| Compound | Symmetry | Case | Method | Remark | Result |
|---|---|---|---|---|---|
| Ir | Fm-3m | solute Co on the (111) surface, unreconstructed, with the B step (close-packed, with a triangular microfacet), on the vicinal (332) surface with terraces 12.5 Å wide, one Co per 8.1 Å of step, with Co as an adatom on the terrace, in an fcc hollow | GGA-PBEsol | not checked against measurements; on a coarse k-mesh | E − E(adatom at its most stable terrace site) 0.10 eV |
| added Rh atom in a-Si:H (H content 10 at.%) | - | q = +1, ensemble mean over amorphous models, lowest-energy site in each | r²SCAN | this method missed its lab check; a learned potential made the glass | distance from Rh to its nearest neighbor 2.34 Å |
| vacancy-compensated N-doped HfO2 in the antipolar Pbca phase (anion sites 3.12% N, O sites 1.56% vacant) | - | Hf32O61N2 cell, energetically most favorable orientation of this phase when held to the polar phase's (111) plane at +2% equibiaxial strain | r2SCAN+rVV10 | - | cell volume divided by the number of cation sites 33.86 Å^3; σ_in-plane, mean (+ tensile, − compressive) 8.2 GPa |
| diamond cubic silicon | - | gold-manganese pair (Au_Si–Mn_i), charge 0, spin 2, about Cs symmetry, nucleus: Si with 3 Si at 2.33 to 2.38 Å, 1 Au at 2.47 Å and 1 Mn at 2.73 Å, 2.73 Å from the atom with the most spin, mean of 2 alike | DD-PBE0 on HSE06 geometries | sensitive to the k-mesh; the isotropic part lacks core polarization | isotropic hyperfine constant a(²⁹Si) 14.1 MHz; ²⁹Si anisotropic HFCC A_aniso (A∥ = A_iso + 2A_aniso) 3.72 MHz |
| vacancy-compensated Na-doped Hf0.5Zr0.5O2 (monoclinic, P21/c) with 6.25% Na on cation sites and 4.69% vacancies on O sites | - | σ = 0, single SQS configuration, Hf15Zr15Na2O61 | r²SCAN | not checked against measurements | average high-frequency dielectric constant ε_∞ 4.50 |
| β-silicon nitride | - | carbon on the silicon site (CSi), best-case growth conditions for incorporation, μ_C = 0 eV and μ_Si = -1.6 eV with the elemental standard states as zero | r2SCAN with HSE06 band edges + a polaron self-interaction correction | not checked against measurements | formation energy (charge +1, Fermi level at VBM) 3.56 eV |
| the reaction CHNH* → CNH* + H* on Pt(111) | - | - | harmonic transition-state theory on RPBE//rev-vdW-DF2 | - | log10 of the rate constant of the forward reaction in s⁻¹ at 200 °C 3.0; log10 of the rate constant of the forward reaction in s⁻¹ at 300 °C 4.8; log10 of the rate constant of the forward reaction in s⁻¹ at 400 °C 6.0; log10 of the backward rate constant in site⁻¹ s⁻¹ at 300 °C and unit coverages 1.9 |
| otherwise clean (110)-oriented InAs surface | - | reaction Ga(C2H5)2* → GaC2H5* + H* + C2H4(g) (β-hydride elimination; the group's β H atom goes to a surface In atom that is bonded to its site) at two bonded surface atoms (In-H and As-Ga(C2H5)2), surface supercell of 1.57 nm² | transition-state theory on r2SCAN+rVV10 | not checked against measurements | log10 of k in 1/s for the activated step at a temperature of 400 °C 0.5; log10 of k in 1/s for the activated step at a temperature of 550 °C 2.7; log10 of k in 1/s for the activated step at a temperature of 700 °C 4.3 |